Calculated properties

| crystal | symmetry | method | remark | result |
|---|---|---|---|---|
| InMg$_{2}$ | #189 | DFT-r2SCAN | - | In 5s orbital occupancy per atom 1.6; centroid of the occupied In 5s PDOS (E$_{F}$ = 0) -5.75 eV; In 5p orbital occupancy per atom 3.5; centroid of the occupied In 5p PDOS (E$_{F}$ = 0) -2.58 eV |
| AgK$_{3}$Ge$_{4}$ | #59 | DFT-r2SCAN | - | formation energy per atom -0.24 eV/atom |
| V$_{2}$CrO$_{5}$ | #9 | r2SCAN+U | - | n-type DOS effective mass 6.6 m_0; CB effective density of states at 300 K 4.3e+20 cm^-3; gap to the next-higher conduction band in the same spin channel 0.00 eV; absolute energy difference between the majority- and minority-spin conduction band edges 0.89 eV; effective mass (holes) 7.7 m_0; m$_{h}$* (DOS) 7.5 m_0 |
| SnRh$_{4}$Fe$_{3}$ | #123 | DFT-r2SCAN | - | average partial charge on iron by Bader partitioning 0.70 e; average partial charge on rhodium by Bader partitioning -0.68 e; average partial charge on tin by Bader partitioning 0.65 e |
| Fr3NdSb2O6 | P-3m1 | DFT-r2SCAN | - | formation energy per atom -2.04 eV/atom |
| C10H7Br2NO2 | P-1 | r2SCAN+rVV10 | - | average partial charge on carbon by Bader partitioning 0.29 e; average partial charge on hydrogen by Bader partitioning 0.14 e; average partial charge on oxygen by Bader partitioning -1.21 e; average partial charge on nitrogen by Bader partitioning -1.35 e; average partial charge on bromine by Bader partitioning -0.07 e |
| NpNi$_{3}$Rb$_{2}$S$_{6}$ | #69 | DFT-r2SCAN | - | centre of gravity of the occupied Np 5f states with respect to the top of the valence band -1.22 eV; S 3p orbital occupancy per atom 4.7; centre of gravity of the occupied S 3p states with respect to the top of the valence band -3.31 eV |
| MnBi$_{2}$TlO$_{6}$ | #1 | r2SCAN+U | - | formation energy per atom -1.35 eV/atom |
| Au13Al5 | C2/m | DFT-r2SCAN | - | (ρλ)_max (worst transport axis) 17.4 ×10⁻¹⁶ Ω m² |
| Zn$_{2}$PtBaGe | #107 | DFT-r2SCAN | - | Ge 4s orbital occupancy per atom 1.7; centroid of the occupied Ge 4s PDOS (E$_{F}$ = 0) -8.35 eV; Ge 4p orbital occupancy per atom 3.8; centroid of the occupied Ge 4p PDOS (E$_{F}$ = 0) -2.54 eV |
| GaMnFe$_{2}$ | #216 | DFT-r2SCAN | metallic, and in good metals electrons carry most of the heat | K/μ 2.50; longitudinal speed of sound 5.48 km/s; transverse speed of sound 2.80 km/s; mean sound velocity v$_{m}$ 3.14 km/s; characteristic Debye temperature Θ 402 K; minimum phonon thermal conductivity 1.1 W/m·K |
| Pd$_{3}$RuY$_{4}$ | #123 | DFT-r2SCAN | - | incompressibility 102 GPa |
| U$_{2}$AcRb$_{3}$Te$_{6}$ | #12 | r2SCAN+rVV10 | - | Rb 4p orbital occupancy per atom 6.0; centre of gravity of the occupied Rb 4p states with respect to the top of the valence band -12.15 eV; Ac 6d orbital occupancy per atom 1.9; Ac 5f orbital occupancy per atom 0.4; centre of gravity of the occupied Ac 5f states with respect to the top of the valence band -3.26 eV; U 6d orbital occupancy per atom 1.9 |
| Zn$_{5}$Au$_{8}$Mn | #82 | DFT-r2SCAN | - | abs(m$_{spin}$) on Mn (SOC) 4.19 μB |
| AuMn | #123 | DFT-r2SCAN | - | plasma energy 5.91 eV; RMS Fermi velocity 8.01 ×10⁵ m/s; ρ$_{0}$ × λ 11.5 ×10⁻¹⁶ Ω m²; ω$_{p}$,min 5.75 eV; ω$_{p}$,max 6.23 eV; resistivity scaling figure of merit ρλ for the best axis 10.3 ×10⁻¹⁶ Ω m² |
| Al$_{12}$V | #204 | DFT-r2SCAN | - | electronic density of states at the Fermi level N(E$_{F}$) 0.43 per eV per atom |